At the r2SCAN+rVV10 level, RbGeCl5 (Imm2) shows a hull distance of 120 meV atom⁻¹, a cohesive energy of the solid of 3.03 eV/atom and a density ρ of 2.39 g cm⁻³.

According to r2SCAN, MnAl12 (Im-3) has a net magnetization of 0.00 Bohr magnetons per atom.

According to r2SCAN+rVV10, KLaP2Se6 (P21/c) has an electron effective mass in a direction tilted 9 degrees from the a axis of 1.2 m0, a b-axis electron effective mass of 3.2 m0 and an effective mass of electrons at an angle of 9° to the normal of the ab plane of 4.4 m0.

At the r2SCAN level, La3Ru2Ga7 (Cmmm) shows an imaginary part of the dielectric constant due to interband transitions at 3 eV of 14 and an imaginary part of the dielectric constant due to interband transitions at 5 eV of 8.1.

According to r2SCAN, Ti3CoAu (Cmcm) has a formation enthalpy of -0.32 eV/atom.

At the r2SCAN level, Ti2Pt3Zn (C2/m) shows a V/N of 14.9 Å^3/atom.

According to r2SCAN, CaIr2Ga2 (P4/nmm) has a lightness (L*) of 81, a redness (a*) of -1, a colour coordinate b* of 1 and a C*ab of 2.

According to r2SCAN, YHfGe4 (Amm2) has an Y 4d PDOS at EF (states/eV/Y atom) of 0.38, a Hf 5d PDOS at EF (states/eV/Hf atom) of 0.34, a Ge 4s PDOS at EF (states/eV/Ge atom) of 0.015 and a Ge 4p PDOS at EF (states/eV/Ge atom) of 0.17.

At the r2SCAN level, Cr2CoNi3 (P2/c) shows a zz component of the Co electric-field-gradient tensor in its principal axis system of -4.10 ×10²¹ V/m², a η of the EFG at Co of 0.51, a Co NQCC (absolute value) of 41.6 MHz and a max. NQR freq. (Co) of 8.68 MHz.

According to r2SCAN, Ca2Mg3Ag4 (Cmce) has a silver 4d occupation number per atom of 9.9 and a normalized first moment of the occupied Ag 4d projected density of states about EF of -5.18 eV.

According to r2SCAN+rVV10, Fr3P (P63/mmc) has a lightness (L*) of 59, a redness (a*) of -4, a colour coordinate b* of -3 and a C*ab of 6.

According to r2SCAN, Ba2IrZn2 (C2/m) has a G of 14.5 GPa, a modulus of elasticity of 37.1 GPa, a Poisson's ratio of 0.28, a density ρ of 6.70 g cm⁻³, a bulk modulus under hydrostatic loading of 27.1 GPa and a universal elastic anisotropy index of 0.23.